First-principles data

optB88-vdW//rev-vdW-DF2 predicts that the reaction CH3CH2OH* → CH3CH2O* + H* on Ru(0001) precovered with 1.9 chd per nm² (1.59 nm² cell, chd: 1,3-cyclohexadiene) (remark: the same calculation in rev-vdW-DF2 missed its lab check on clean surfaces' barriers) has an activation energy from the adsorbed reactant of 0.60 eV and a reverse barrier height, E<sub>b</sub>,rev, from products at infinite separation on the surface of 1.16 eV.
DFT (r2SCAN) predicts that the Be-As pair (Be<sub>Ga</sub>–As<sub>Ga</sub>) in ZB GaAs (net charge -1 e) (remark: such values missed their lab check, which had only other elements; one k-point can split like atoms by about 0.3 eV) has an initial-state Ga 2p core-level binding-energy shift relative to the perfect crystal, averaged over 2 atoms 3.5 Å from the defect center of -0.27 eV, an initial-state Ga 2p core-level binding-energy shift relative to the perfect crystal, averaged over 2 atoms 4.4 Å from the defect center of -0.22 eV, an initial-state Ga 2p core-level binding-energy shift relative to the perfect crystal, averaged over 2 atoms 5.2 Å from the defect center of -0.24 eV and an initial-state ΔBE(Ga 2p) vs. defect-free crystal (single atom at r = 5.9 Å from defect center) of -0.24 eV.
rev-vdW-DF2 predicts that the reaction Ni(Me-amd)2* → Ni(CH3NC(CH3)NCH2)(Me-amd)* + H* on Al/Ni-terminated NiAl(110) precovered with 2.4 Me-amd per nm² (1.64 nm² cell, Me-amd: N,N'-dimethylacetamidinate) (remark: this method missed its lab check on clean surfaces' barriers; any barrier to entering the layer is left out) has an energy of the activated complex relative to the reactant in the gas phase of -0.49 eV.
hybrid DFT (HSE06) predicts that the Li-Mn pair (Li<sub>i</sub>–Mn<sub>Ga</sub>) in hexagonal GaN (charge 0, spin 5/2, about Cs symmetry, nucleus: Ga with 4 N at 1.93 to 1.96 Å, 3.14 Å from the atom with the most spin, mean of 2 alike) (remark: the isotropic part lacks core polarization) has a ⁶⁹Ga principal hyperfine coupling constant (smallest in magnitude) of 5.70 MHz, an intermediate-magnitude principal value of the ⁶⁹Ga hyperfine tensor of 6.36 MHz and a largest-magnitude principal value of the ⁶⁹Ga hyperfine tensor of 7.79 MHz.
r2SCAN+rVV10 predicts that the band of the Hf-Cl stretch of Cl bonded to Hf (2 modes per cell) at the reacting site after the step O-HfCl3* + H2O → O-HfCl2(OH)* + HCl (earlier: HfCl4 binds at O-H and loses Cl as HCl) on hydroxylated monoclinic HfO2(-111), with 2.3 terminal OH and 2.3 bridging OH per nm² (1.3 nm² cell) (remark: not checked against measurements; the product may have lower forms; less sure, as it couples to atoms that were held) has an infrared intensity I<sub>⊥</sub> (per cell, field perpendicular to the surface plane) of 35 km/mol.
r2SCAN+rVV10 gives the band of the bend of OH bonded to Hf and Si (mixed with the Si-O stretch of OH bonded to Si; bend of OH bonded to Si; 2 modes per cell) at the reacting site before the step Hf-O-H* + SiH3(NiPr2) → Hf-O-SiH3* + HNiPr2 (earlier: HfCl4 binds at O-H and loses Cl as HCl, then H2O replaces the grafted group's Cl with OH, releasing HCl (three times)) on OH-terminated α-cristobalite SiO<sub>2</sub>(101) with 4.9 single Si-OH groups per nm² (cell area 1.6 nm²) (remark: such values missed their lab check in r2SCAN+rVV10) a harmonic wavenumber of the lowest mode in the band of 996 cm⁻¹, a harmonic frequency ω of the band's highest-frequency mode of 1015 cm⁻¹, a harmonic IR band position for out-of-plane polarization of 996 cm⁻¹ and an infrared absorption wavenumber (harmonic approx., in-plane field) of 1005 cm⁻¹.
DLPNO-CCSD(T)/CBS//B3LYP-D4 plus ωB97M-V/SMD solvation predicts that H<sub>3</sub>PO<sub>4</sub> + SiH(OH)(GeH<sub>3</sub>)<sub>2</sub> → H<sub>2</sub>O + P(O)(OH)<sub>2</sub>(OSiH(GeH<sub>3</sub>)<sub>2</sub>) in aqueous solution (1 M undissociated species in pure water, implicit solvent only) (remark: checked against only a few measurements) has a Gibbs free energy of reaction at 25 °C of 1.6 kJ mol⁻¹.
LDA on r2SCAN+rVV10 geometries gives a free-standing ZrO<sub>2</sub> slab (parent phase: monoclinic P21/c, orientation: (-111), cation layers: 6) (with 2 H2O taken up on each face, doped with 1 Al for Zr and 1 interstitial H per 44 Å² cell, dopants in the outermost cation layer) (remark: not checked against measurements; sensitive to the arrangement of H) a vacuum-level step change ΔΔE_vac (doped minus undoped, dopant side minus opposite side) of -0.44 eV.
hybrid DFT (HSE06) gives a vanadium dopant on a Si site paired with a C-on-Si antisite in 4H-SiC (P6<sub>3</sub>mc, #186) (4H polytype, charge -1, spin 1, on the quasi-cubic site of Si and the quasi-cubic site of Si, about C1 symmetry, nucleus: Si with 4 C at 1.83 to 1.90 Å, 3.11 Å from the atom with the most spin) (remark: the isotropic part lacks core polarization) an isotropic HFCC of ²⁹Si of -15.3 MHz and an axial spin-dipolar term b of the ²⁹Si A-tensor (A∥ = a<sub>iso</sub> + 2b) of -0.87 MHz.
DFT (r2SCAN) predicts that Hf<sub>0.5</sub>Zr<sub>0.5</sub>O<sub>2</sub>:Ga (Pca2₁, 12.5% cation-site substitution, 3.12% of O sites vacant for charge balance) ((001) film, equibiaxial strain 0%, one SQS realization (Hf<sub>14</sub>Zr<sub>14</sub>Ga<sub>4</sub>O<sub>62</sub>), lowest unconstrained path found for polarization switching in 32 f.u.) (remark: not checked against measurements) has a switching barrier E<sub>b</sub> of 72.7 meV per formula unit.
PBEsol on HSE06 geometries predicts that Ga on Al's site next to a vacancy of O in theta-Al2O3 (C2/m) (charge +1, spin 1/2, on the Al site with 4 O at a mean 1.77 Å and the O site with 3 Al at a mean 1.83 Å, about Cs symmetry, nucleus: Ga with 3 O at 1.83 to 1.87 Å, part of the defect and with the most spin) (remark: this charge is never the stable one; the isotropic part lacks core polarization) has a Fermi contact term for ⁶⁹Ga of 2172 MHz and a dipolar hyperfine coupling T(⁶⁹Ga) (A∥ = A<sub>iso</sub> + 2T) of 79.5 MHz.
r2SCAN+rVV10 with HSE06 band edges predicts that interstitial Mo in Al2SbAs (P-4m2) (an ordered alloy, in the growth that favours it most, with chemical potentials relative to the elements of -0.18 eV for Mo) (remark: a lower state may be missing; not checked against measurements) has a formation energy in the +2 charge state with the Fermi level at the valence band maximum of 1.63 eV, a formation energy in the +1 charge state with the Fermi level at the valence band maximum of 1.87 eV, a formation energy in the 0 charge state with the Fermi level at the valence band maximum of 2.71 eV and a formation energy with the Fermi level at midgap of 2.53 eV.